When the complexation reaction [Pt(OH)₄(H₂O)₂] + C₃H₄N₂ ⇌ [Pt(C₃H₄N₂)(OH)₄(H₂O)] + H₂O in aqueous medium (ligand, in any protonation state: imidazole) is calculated with ωB97M-V/SMD//B3LYP-D4 with 12 explicit outer waters (remark: not checked against measurements, and ωB97M-V/SMD's mean absolute error on binding constants is 2.5 log units), the log10 of the equilibrium constant at 25 °C is 10.6 and the standard Gibbs energy of reaction at 25 °C is -60.7 kJ/mol.
We ran HSE06 at r²SCAN's lattice on a defect pair of Si replacing Hf and N replacing O (SiHf–NO) in HfZrO₄ in Pc, monoclinic (polar orthorhombic phase, Hf and Zr in alternate (001) planes, charge +2, at a 4-fold site of O, C1 symmetry, local vibrational mode: the 3rd highest of 4, mainly a stretch of O-Si) (remark: its lab check passed, but had no case like this) and found that its harmonic wavenumber is 868 cm-1.
When the product complex of the gas-phase ligand exchange Rh(hfac)(CO)2 + AlH(CH3)2 → RhH(CO)2 + Al(hfac)(CH3)2 (singlet; hfac: hexafluoroacetylacetonate) is calculated with ωB97M-V//ωB97X-D3(BJ) (remark: not checked against measurements), the enthalpy at 298 K relative to the separated reactants is -215.9 kJ/mol.
We ran RPBE on r²SCAN geometries on an extra Ge atom in amorphous Ni60Nb40 (relaxed from the largest voids, mean over sites) (remark: the same calculation in r2SCAN missed its lab check; a learned potential made the glass; single hops understate the barrier to diffusion) and found that its barrier of the easiest single hop is 1.16 eV.
When Si self-diffusion along the Σ11 (113)[1-10] symmetric tilt grain boundary in diamond-cubic Si (charge 0) is calculated with r2SCAN (remark: not checked against measurements), the formation energy of the Si self-interstitial is 2.51 eV.
We ran HSE06-D3(BJ)//r²SCAN+rVV10 on the reaction CH3Cl(g) → CH3* + Cl* (dissociative adsorption) at two neighbouring atoms of a step's edge (bare C and bare C) on otherwise H-covered 4H-SiC(0001) with bilayer steps (2.62 nm² cell) (remark: not checked against measurements) and found that its adsorption energy before reaction (negative if bound) is -0.32 eV and its reaction energy (from the separated reactants to the product) is -2.99 eV.
When the band of the bend of CH bonded to two C and Ru (mixed with the bend of OH bonded to two Ir; the 7th highest in wavenumber of 7 such; one mode per cell) at the reacting site after the step RuCp2 → C10H9Ru* + H* (RuCp2 dissociates at a C-H bond of a ring) on Ir(111), with a quarter layer of O in fcc hollows (2×2) (1.0 nm² cell) is calculated with r²SCAN+rVV10 (remark: not checked against measurements; the product may have lower forms), the infrared intensity (per cell, field normal to the surface) is 3.5 km/mol.
We ran ωB97M-V//r²SCAN+rVV10 on the ligand transfer F* + Hacac → acac* + HF, which hands acac to a top In atom (originally bonded to 3 O and 3 F) on F-terminated bixbyite In₂O₃(111) (3.4 F nm⁻²) (1.78 nm² cell) (remark: not checked against measurements) and found that its energy of the most strongly bound state found (relative to the separated reactants) is -1.48 eV.
When Ti replacing Hf (TiHf) in HfO₂ in Pca2₁, orthorhombic (charge +2, spin 1, about C1 symmetry, nucleus: Ti with 7 O at 1.91 to 2.25 Å, part of the defect, 2.25 Å from the atom with the most spin) is calculated with DD-PBE0 on HSE06 geometries (remark: not checked against measurements; a lower, rearranged state exists; the electron may be partly the host's own), the quadrupole coupling eQVzz/h of ⁴⁷Ti is 32.5 MHz.
We ran HSE06 on r²SCAN geometries on an In atom (bonded to 6 O; 3.40 Å from the defect) at an O vacancy holding two H (charge +2; as one H on metal and a hydroxyl; the missing O was bonded to 3 Ga; nearest metals Ga at 1.9 Å, Ga at 2.0 Å, Ga at 2.4 Å, In at 3.3 Å and Ga at 3.3 Å) in a-In-Ga-O (cation ratio In:Ga = 1:1) (remark: such values missed their lab check, which had only other elements; a learned potential made the glass) and found that its quadrupole coupling C_Q of ¹¹⁵In is 202 MHz.
We ran r2SCAN on Nb migration by the vacancy mechanism in VN in P-6m2 (on V's site, paired with a vacancy of V) and found that its Bader charge of Nb (in the lowest state) is 1.87 e, its magnetic moment of Nb (in the lowest state) is 0 μB, its relaxation volume (in the lowest state) is 2.7 Å³ and its shortest Nb-N distance (in the lowest state) is 2.08 Å.
We ran r2SCAN on an O vacancy with added H near the interface of Al2O3 on Al0.25Ga0.75N(0001) (0.8 Å into the amorphous Al2O3 from interface 1, the Ga face, (0001), of Al0.25Ga0.75N against Al2O3) (remark: one site in one model; not checked against measurements) and found that its binding energy (positive if bound) relative to a free H atom (charge +1 before and after) is 3.54 eV and its binding energy (positive if bound) relative to a free H atom (Fermi level at the CBM of Al0.25Ga0.75N) is 2.38 eV.
When monolayer SnS2 on a polar monolayer of α-In2Se3-type Al2Se3 (1×1 on 1×1 cells, the polar layer strained to fit, as the polar layer's dipole switches from away from SnS2 to toward it) is calculated with r²SCAN+rVV10 (remark: not checked against measurements; rough, as the gap is nearly or fully closed), the change in energy is -0.22 meV/Å², the change in the electrostatic potential step (vacuum above minus below) is 3.492 V, the change in the valence band offset (SnS2's edge minus the polar layer's) is -1.492 eV, the change in the conduction band offset (SnS2's edge minus the polar layer's) is -1.503 eV and the change in the mean electrostatic potential at SnS2's atoms relative to the polar layer's is 1.507 V.
We ran r²SCAN on HSE06 geometries on a defect pair of Cu in an interstitial position and La replacing Al (Cuᵢ–La_Al) in alpha-Al₂O₃ in R3̄c, rhombohedral (charge 0, spin 1/2, about C1 symmetry, nucleus: O with 3 Al at 1.78 to 1.92 Å and 1 Cu at 1.95 Å, 1.95 Å from the atom with the most spin) (remark: this charge is never the stable one) and found that its quadrupole coupling eQVzz/h of ¹⁷O is 2.17 MHz and its net spin on the atom (in its Voronoi cell) is 0.143 electrons.
We ran DD-PBE0 on interstitial O in amorphous In-Ga-Zn oxide (In:Ga:Zn = 10:1:1) (Fermi level at the conduction band minimum, against ½O2) (remark: a learned potential made the glass; not checked against measurements, and a related check on crystals missed) and found that its standard deviation over sites of the formation energy (charge 0) is 0.21 eV.
We ran PBEsol on HSE06 geometries on a defect pair of Si replacing La and F replacing O (SiLa–FO) in A-type La₂O₃ (charge +1, spin 1/2, on the O site with 6 La at a mean 2.73 Å, about C1 symmetry, nucleus: F with 5 La at 2.55 to 2.89 Å, part of the defect, 2.73 Å from the atom with the most spin) (remark: this charge is never the stable one; the cell is far too small for this state; in a test radical the isotropic part was over 25% off the all-electron value) and found that its isotropic ¹⁹F hyperfine coupling a is 3.64 MHz and its axial ¹⁹F hyperfine coupling b (A∥ = a + 2b) is -0.39 MHz.